Calculated properties

- cubic IrV₆Ge (Pm3̄): DFT-r2SCAN lightness (L*) 84, CIELAB a* -1, b* coordinate in CIELAB colour space 2, CIELAB chroma C* 2
- tetragonal NiMn₂Zr₃ (P4/mmm): DFT-r2SCAN (remark: With all its spins parallel, the crystal lies 1.7 meV per spin above this order in r2SCAN, which is far less than in the model. So its spins don't follow the model, and none of these values can be relied on) mean Mn spin magnetic moment including the spin polarization it induces 2.32 μB
- cubic NpCdRb₂O₆ (Fm3̄m): DFT-r2SCAN interband ε2 at 0.5 eV 5.9, interband ε2 at 0.75 eV 6.6, interband ε2 at 1 eV 0.44, interband ε2 at 1.25 eV 0.20, interband ε2 at 1.5 eV 0.26, interband ε2 at 2 eV 0.45
- Ti2FeIr9 (P4/mmm): DFT-r2SCAN elastic stiffness C11 465 GPa, elastic stiffness C12 238 GPa, elastic stiffness C13 241 GPa, elastic stiffness C33 469 GPa, elastic stiffness C44 236 GPa, elastic stiffness C66 243 GPa
- cubic Fe₆MgY₁₂ (Im3̄): DFT-r2SCAN average Bader volume per Y atom 22.1 Å^3, average Bader volume per Mg atom 40.2 Å^3, average Bader volume per Fe atom 28.4 Å^3
- hexagonal AlPt₂Mg₄Si (P6̄m2): DFT-r2SCAN E_form -0.72 eV/atom
- monoclinic Al₂Ca₃Ge₄ (C2/m): DFT-r2SCAN lightness (L*) 77, CIELAB a* 0.00, b* coordinate in CIELAB colour space 1, CIELAB chroma C* 1
- tetragonal GaRh₆Cr (P4/mmm): DFT-r2SCAN E_form -0.24 eV/atom
- Ti2Pd3Cu (P4mm): DFT-r2SCAN bulk modulus K 174 GPa
- trigonal La₂Na₄Br₉ (P3̄c1): r2SCAN+rVV10 mean Bader effective charge QB of Na 0.88 e, mean Bader effective charge QB of La 1.78 e, mean Bader effective charge QB of Br -0.78 e
- tetragonal Co₂ZrSc (P4/mmm): DFT-r2SCAN free-carrier plasma frequency 4.98 eV, r.m.s. Fermi speed 6.10 ×10⁵ m/s, electrical resistivity times electron MFP 12.3 ×10⁻¹⁶ Ω m², lowest free-carrier plasma energy 4.93 eV, Drude plasma energy (maximum over directions) 5.00 eV, resistivity–mean free path product along the best axis 12.1 ×10⁻¹⁶ Ω m²
- monoclinic Sn₄As₆P (Cc): r2SCAN+rVV10 mean Bader effective charge QB of Sn 0.66 e, mean Bader effective charge QB of As -0.41 e, mean Bader effective charge QB of P -0.22 e
- monoclinic Sc₄BiTe₂Se (P2/m): DFT-r2SCAN wavelength of the dip in reflectivity 540 nm, minimum reflectance of the dip 30 %
- C24H16Cl4Hg2N6 (P-1): DFT-HSE06 calculated band gap 3.11 eV
- cubic rubidium calcium trifluoride: DFT-r2SCAN mean Bader effective charge QB of Rb 0.90 e, mean Bader effective charge QB of Ca 1.66 e, mean Bader effective charge QB of F -0.85 e
- monoclinic ErNaK₂Br₆ (P2₁/c): r2SCAN+rVV10 atomic volume 31.6 A^3/atom